Calculated properties

When LaHg2 (No. 191) is calculated with the learned potential PET-OMATPES (at r2SCAN's structures), the MLIP formation energy is -0.589 eV/atom, the machine-learned force field energy relative to decomposition products of other compositions is -42 meV per atom and the ML-potential pressure P at the DFT lattice parameters is 0.2 GPa.